Computed values

Q: What does r²SCAN give for monoclinic ordered In0.2Ga0.8As0.8Sb0.2 (space group No. 8)?
A: The directionally averaged hole effective mass (harmonic mean) is 0.072 m_0.

Q: What does DFT-LDA give for rhombohedral ordered PbS0.25Se0.25Te0.5 (space group No. 166) (remark: doubtful: the gap is so narrow that the bands may be inverted)?
A: The directionally averaged hole effective mass (harmonic mean) is 0.075 m_0.

Task: estimate the mBJ result for Na8SeO3 (space group Pm-3m) (remark: doubtful).
Answer: directionally averaged hole effective mass (harmonic mean) 5.610 m_0

Task: estimate the r²SCAN result for tetragonal Al2BaPo4 (space group No. 97).
Answer: directionally averaged hole effective mass (harmonic mean) 0.263 m_0

Task: estimate the WC+SOC result for NaScS2 (space group P-3m1).
Answer: directionally averaged hole effective mass (harmonic mean) 0.494 m_0

Task: estimate the AM05 result for monoclinic ScLaLi2Te4 (space group No. 10).
Answer: directionally averaged hole effective mass (harmonic mean) 0.440 m_0

Q: What does r²SCAN give for tetragonal SnAlAgS4 (space group No. 82)?
A: The directionally averaged hole effective mass (harmonic mean) is 1.785 m_0.

Task: estimate the WC result for trigonal Cd6Te5Se (space group No. 157).
Answer: directionally averaged hole effective mass (harmonic mean) 0.138 m_0